formula & symmetry & theory & double refraction & index of refraction (n) \\
\hline
CuMg2InS4 & I-42m, no. 121 & HSEsol, of the electrons alone, at long wavelengths & 0.062 & 2.237 \\